Computed values

compound  symmetry  system  theory  result
HfSnS<sub>4</sub>  P3m1, No. 156  -  HSE06  calculated bandgap energy 2.06 eV
CoBi<sub>2</sub>MnO<sub>6</sub>  C2/c, No. 15  -  r²SCAN  net magnetic moment μ 0.60 μB/atom
CsBrF  I4/mmm, No. 139  +1.5% equibiaxial strain in (001)  WC  calculated bandgap energy 2.65 eV
Hf3ZrO8  P-4m2  +1.2% biaxial strain in the (001) plane  LDA  energy difference ΔE with respect to the unstrained lattice 6.017 meV/atom; mean in-plane normal stress in the tension-positive convention 7.339 GPa